crystal  case  theory  remark  ΔE$_{removal}$ at the most favorable site found, with any ligands drawn from the surface [eV]
initially bare Si(111), with adatoms and rest atoms (2×2), after adsorbing 5.9 HBr per nm²  removal of one surface atom as SiHBr2(g), 1.53 nm² cell  HSE06//r2SCAN+rVV10  not checked against measurements; a rebuilt layer, which a real surface needn't reach; an upper bound  2.53
AlN(0001), with NH2 on three in four of the top Al atoms and NH3 on the rest, after adsorbing 6.0 HCl per nm²  removal of one surface atom as NH3(g), 1.00 nm² cell  r2SCAN+rVV10  not checked against measurements; an upper bound; the polar slab has an unscreened field  0.72